First-principles data

| Crystal | Space group | System | Theory | Result |
|---|---|---|---|---|
| MgHf<sub>4</sub>N<sub>5</sub> | I4/m, no. 87 | under uniaxial strain of +1.5% in the [001] direction | DFT (r2SCAN) | length of lattice vector a 7.074 Å; c-axis length 4.537 Å; mass density 11.82 g/cm3; average nearest-neighbor distance 2.218 Å; distance from magnesium to the closest atom in its first coordination shell 2.216 Å; longest Mg bond length in the first coordination shell 2.268 Å |
| VTiTaGe<sub>3</sub> | Imm2, no. 44 | - | DFT-PBEsol | V/N 16.5 Å^3/atom |
| MnAu<sub>6</sub>Li | C2/m, no. 12 | - | DFT (r2SCAN) | calculated bandgap energy 0.00 eV |
| TaPd<sub>12</sub> | Im-3, no. 204 | - | DFT (r2SCAN) | polycrystalline Poisson's ratio ν (Hill average) 0.382; speed of sound (longitudinal, polycrystalline) 4.388 km s⁻¹; isotropic aggregate V<sub>S</sub> 1.917 km s⁻¹; elastic Debye temperature θ<sub>D</sub> 257.8 K |